Computed values

ordered Hf$_{0.75}$Zr$_{0.25}$O$_2$ [P1] by vdW-DF (remark: doubtful: it includes the strain energy of another functional's geometry) → mixing energy relative to HfO$_2$ and ZrO$_2$ in the P21/c structure 0.602 meV per atom